DFT results

B3LYP-D4/C-PCM with 12 explicit outer waters gives aqueous [Ru(C2HO4)(H2O)5]²⁺ (octahedral, doublet, ligand bound by 1 carboxyl O, protonated at carboxyl O; ligand, in any protonation state: oxalate) (remark: a structure keeps a stray imaginary mode) an average Ru–O(carboxyl) bond length of 2.048 Å, a mean bond length ⟨Ru–Ow⟩ of 2.050 Å, a number of hydrogen bonds donated to outer-sphere water molecules of 10 and a number of H-bonds accepted from outer-shell waters of 3.